Simulation summary

| crystal | symmetry | system | theory | remark | result |
|---|---|---|---|---|---|
| otherwise H-covered cubic SiC(001)-2×1 (3C polytype) | - | reaction F* + H* → HF(g) (recombinative desorption) at the two atoms of one dimer (Si-F and Si-H), 1.52 nm² simulation cell | RPBE//r2SCAN+rVV10 | not checked against measurements | ΔE$_{rxn}$ (separated products) 3.64 eV |
| H$_2$_ad → 2 H_ad on Mo(110) with a preadsorbed I layer of 6.2 atoms nm⁻² | - | periodic surface cell of 1.12 square nanometres | rev-vdW-DF2 | this method missed its lab check on clean surfaces' barriers | forward barrier E$_a$,fwd, referenced to the adsorbed reactant 0.06 eV; activation barrier for the back reaction starting from separately adsorbed products 1.08 eV; transition-state energy relative to the gas-phase reactant -0.12 eV; coverage-induced shift of the transition-state energy from its clean-surface value, both relative to the gas phase 0.22 eV |
| clean h-La$_2$O$_3$(0001) surface | - | band of the antisymmetric C-H stretch of CH3 bonded to N (the lower in wavenumber of 2 such; one mode per cell) at the reacting site after the step SiMe3(NMe2) → SiMe3* + NMe2*, slab model with a cell area of 1.2 nm² | rev-vdW-DF2 | not checked against measurements; the product may have lower forms | integrated IR absorption intensity per cell, polarised along the surface normal 27 km/mol |
| (110) face of InAs with no preadsorbed species | - | etch step *In + *AsH2 + HF(g) → *In-F + AsH3(g) (HF turning AsH2 into AsH3; once the site has reacted with 2 HF), lateral cell size: 1.57 nm² | r2SCAN+rVV10 | - | length of the new indium–fluorine bond in the reaction product 1.98 angstrom |
| AlN | - | magnesium–zinc defect pair (Mg$_{Al}$–Zn$_{Al}$), charge 0, spin 1, about Cs symmetry, nucleus: N with 3 Al at 1.92 to 1.93 Å and 1 Zn at 2.13 Å, 3.36 Å from the atom with the most spin | r2SCAN on HSE06 geometries | - | ¹⁴N quadrupole coupling constant e²qQ/h 4.47 MHz; spin density integrated over the atom's Voronoi cell 0.488 electrons |
| α-Al2O3 | R-3c | Ge on Al's site next to Zr on Al's site, charge +1, spin 1/2, about C3 symmetry, nucleus: Zr with 6 O at 2.04 to 2.08 Å, part of the defect, 2.74 Å from the atom with the most spin | DD-PBE0 on HSE06 geometries | this charge is never the stable one | ⁹¹Zr nuclear quadrupole coupling constant (NQCC) -23.2 MHz; spin density integrated over the atom's Voronoi cell 0.053 electrons |
| isolated slab with 6 metal-atom layers built from bulk P42/nmc Hf$_{0.5}$Zr$_{0.5}$O$_2$ in the (101) orientation | - | indexed on a 3.6 × 3.6 × 5.2 Å cell, Hf and Zr in alternate planes, bare, 1 Be for Hf and 1 O vacancy per 45 Å² cell, dopants in the second cation layer | LDA on r2SCAN+rVV10 geometries | not checked against measurements; the doped film is only metastable | ΔE$_{sol}$ per Be, B4 BeO → m-HfO$_2$ 1.514 eV per Be; ΔE$_{vac}$(doped) − ΔE$_{vac}$(undoped) with ΔE$_{vac}$ taken as dopant-side face minus far face -0.82 eV |
| amorphous In-Ga oxide (In:Ga = 1:5) | - | O atom (bonded to 2 In and 2 Ga; 2.47 Å from the defect) at interstitial H (charge -1; as H on metal; nearest metals Ga at 1.7 Å, In at 1.8 Å, Ga at 2.3 Å, In at 2.8 Å and Ga at 3.6 Å) | r2SCAN | such values missed their lab check; a learned potential made the glass; usually not the lowest form at this charge | ¹⁷O quadrupole coupling constant (C_Q) 1.51 MHz; EFG asymmetry parameter η 0.23 |
| W-on-W(110) thermal ALD with O$_2$ dosed after W((CH$_3$)$_3$CN)2(N(CH$_3$)$_2$)2 | - | doses: 10 Pa for 2 s then 100 Pa for 10 s, with 5 s purges | a mean-field microkinetic model on r2SCAN+rVV10//rev-vdW-DF2 (worse than guessing on published processes) | this model missed its lab check; the growth of metal is probably false, as such processes give oxides; the model has no sink for the precursor's carbon, so any that stays limits growth; saturation is unsure, as dense layers rebuild the surface; no growth of W, with solid W17O47 favoured; that may be false, as this functional puts deposition too far uphill | net W growth per cycle at 100 °C 0.00 atoms/nm²; net W growth per cycle at 300 °C 0.00 atoms/nm²; net W growth per cycle at 400 °C 0.00 atoms/nm² |
| β-Si3N4(0001) with 6.0 NH2 and 6.0 NH per nm² | - | band of the bend of NH bonded to two Si (one mode per cell) at the reacting site before the step N-HfCl3* + N2H4 → N-HfCl2(NHNH2)* + HCl (earlier: HfCl4 binds at N-H and loses Cl as HCl), 1.5 nm² cell | r2SCAN+rVV10 | such values missed their lab check in r2SCAN+rVV10 | harmonic frequency 1212 1/cm; harmonic wavenumber after deuteration (H → D) 1005 1/cm |
| the aqueous cleavage of the Si-O bond of Si(OSiH3)F2-OSiH3 (a cluster model of SiO2) by acid hydrolysis with H3O⁺ | - | 6 further explicit waters, etchant at 1 mol/L, associative path | LC-ωPBE-D3(BJ)/SMD//B3LYP-D4 | this method missed its lab check; probably too high, as the hydronium must stay beside the bond | Gibbs free energy change for forming the third intermediate (adduct) from the isolated reactants at 25 °C 53.1 kJ/mol; Gibbs free energy of the fourth transition state (Si-O bond cleavage) relative to the separated reactants at 25 °C 58.4 kJ/mol; ΔG of the product complex vs. separated reactants (25 °C) 43.0 kJ/mol |
| HfO2 | Pca21 | C on O's site next to Sr on Hf's site, charge +1, at a 3-fold site of O, C1 symmetry | HSE06 at r2SCAN's lattice | - | ⟨d(C–O)⟩ over 2 O neighbors of the defect C 1.388 angstrom |
| GaAs | - | gallium–sulfur defect pair (Ga$_{As}$–S$_{As}$), charge +1, spin 1, about Cs symmetry, nucleus: As with 4 Ga at 2.45 to 2.47 Å, 4.02 Å from the atom with the most spin, mean of 2 alike | PBEsol on HSE06 geometries | the ground state is unsure | ⁷⁵As nuclear quadrupole coupling constant 14.3 MHz; spin density integrated over the atom's Voronoi cell 0.063 electrons |
| Hf-on-Ga substitutional defect near the amorphous Al$_2$O$_3$/amorphous InGaZnO$_4$ heterointerface | - | d = 0.4 Å from interface 2 into a-InGaZnO$_4$, local coordination 5 × O | TASK | one site in one model; shallow levels aren't counted | charge state stable throughout the band gap of amorphous InGaZnO$_4$ 1 e |
| wurtzite GaN | P63mc | Mn on Ga's site next to S on N's site, net spin 3 μB at charge +2 and 4 μB at charge +1 | HSE06 | the pair isn't bound at some charges | (2+/1+) defect level above the top of the valence band 0.31 eV; (2+/1+) defect level below the bottom of the conduction band 2.90 eV |
| a-In-Ga-O (cation ratio In:Ga = 2:1) | - | O atom (neighbours Ga at 1.85 Å (which has 4 O), In at 2.08 Å (5 O), In at 2.31 Å (5 O); 2.19 Å from the defect) at an O vacancy (charge +2; the missing O was bonded to 2 In and 2 Ga; nearest metals In at 2.1 Å, Ga at 2.2 Å, In at 2.2 Å, Ga at 2.5 Å and Ga at 3.7 Å) | r2SCAN | such values missed their lab check; a learned potential made the glass | ¹⁷O quadrupole coupling constant (C_Q) 5.44 MHz; EFG asymmetry parameter η 0.72 |
| monoclinic ZrO$_2$ | - | arsenic substituting for zirconium (As$_{Zr}$), M$_{tot}$ = 1 μ_B at q = -2, M$_{tot}$ = 0 μ_B at q = -3 | r2SCAN | one charge is never the lowest (negative U); the same atoms are lower as another defect; the host also self-traps holes; from an extrapolated curve; such barriers missed their lab check, and real ones can be far lower | Marcus-theory energy barrier to hole capture, initial charge -3 2.37 eV |
| an NbOI2-type monolayer of NbOCl2 | - | at -1% biaxial strain, relaxed from a polar start | PBEsol | not checked against measurements | 2-dimensional stress along the metal–oxygen chain axis, positive when tensile -1.24 N/m; 2D stress component along the axis of the halogen bridges, tensile positive -0.73 N/m |
| the reaction Rh(CH2CHCH2)3* → Rh(CH2CHCH2)2* + CH2CHCH2* on Rh(111) precovered with 7.6 CO per nm² | - | 1.57 nm² cell | harmonic transition-state theory on RPBE//rev-vdW-DF2 | an adsorbed state may be short-lived; the path may rise further; only an estimate, as no saddle converged; may be too fast, as any rise to the separated fragments isn't counted; the reactant is unbound in this method, so this means little | log10 of the rate constant of the forward reaction in s⁻¹ at 200 °C 7.7; log10 of the rate constant of the forward reaction in s⁻¹ at 300 °C 8.6; log10 of the rate constant of the forward reaction in s⁻¹ at 400 °C 9.2 |
| Si | - | substitutional gold atom next to a vanadium interstitial, charge 0, spin 1, about C3v symmetry, nucleus: Si with 4 Si at 2.35 to 2.36 Å, 8.22 Å from the atom with the most spin, mean of 3 alike | r2SCAN on HSE06 geometries | - | spin density integrated over the atom's Voronoi cell -0.017 electrons |
| amorphous InGaZnO$_4$ with a surface OH density of 6.9 nm⁻² | - | band of the skeletal bend at N bonded to two C and Si (mixed with the skeletal bend at Si bonded to two C, N and O; one mode per cell) at the reacting site before the step O-H* + O-SiMe2(NMe2)* → (O)2SiMe2* + HNMe2 (earlier: SiMe2(NMe2)2 binds at O-H and loses NMe2 as HNMe2), slab model with a cell area of 1.2 nm² | rev-vdW-DF2 | not checked against measurements; one small patch, and a learned potential made the glass | integrated IR absorption intensity per cell, polarised along the surface normal 5.5 km/mol |
| clean Si$_{0.5}$Ge$_{0.5}$(100)-p(2×2) surface with buckled dimers | - | one impact of a neutral 50 eV Ar atom, impact along the surface normal, aimed at 0.1 Å from the centre of the broadest gap between the top-lying atoms, b = 0.51 Å relative to Ge 2.9 Å below the top and b = 1.52 Å relative to Ge 4.3 Å below the top, slab at 0 K, depths from the host's highest atom, sign negative above it | r2SCAN molecular dynamics | one trajectory, not a mean | potential energy change at 394.8 fs 14.87 eV |
| amorphous phase of In-Ga-Zn-O with 3:2:1 cation stoichiometry | - | Ga atom (neighbours O at 1.83, 1.88 and 1.89 Å; H at 1.58 Å; nearest metal In at 3.07 Å; 1.58 Å from the defect) at an O vacancy holding two H (charge 0; as two H on metals; the missing O was bonded to 2 In and 2 Ga; nearest metals Ga at 1.6 Å, Ga at 1.9 Å, In at 2.9 Å, In at 3.4 Å and In at 3.5 Å) | HSE06 on r2SCAN geometries | such values missed their lab check; a learned potential made the glass; includes a lasting rearrangement of the glass | nuclear quadrupole coupling constant C_Q of ⁷¹Ga 18.1 MHz; EFG asymmetry parameter η 0.72 |
| subsurface N migration toward the (10$\bar{1}$0) surface of Ru | - | least strongly bound atom of the N adlayer (10.1 nm⁻², 7 per cell), from its lowest-energy site within 2.15 Å below the surface to its lowest-energy adsorption site, other adatoms remaining on the surface | RPBE on rescaled rev-vdW-DF2 geometries | not checked against measurements; metastable, as a structure with another adatom moved lies lower; the saddle leads to a state with another adatom moved | overall activation energy (no ZPE) 0.30 eV |